Calculated properties

PBEsol run on cubic Ta3Mo5 (Im-3m) finished: ΔH_f = -0.16 eV atom⁻¹